We ran HSE06 on Os on Zr's site in monoclinic ZrO2 (P21/c) (charge +1, spin 3/2, about C1 symmetry, nucleus: Zr with 7 O at 2.04 to 2.25 Å, 3.22 Å from the atom with the most spin) (remark: hardly checked against measurements for such a metal; the isotropic part is numerically unsure by about 3 MHz; the isotropic part lacks core polarization) and found that its isotropic component of the ⁹¹Zr hyperfine tensor is -7.40 MHz.